Computed values

PBE run on tetragonal intermetallic LaAuAl3 (space group I4mm, no. 107) finished: N(E) within ~0.4 eV of E_F = 0.291 states/eV per atom